With DFT-PBEsol, we obtain for willemite-II trisilicon tetranitride a structural energy difference relative to the P63/m form of 84.14 meV atom⁻¹.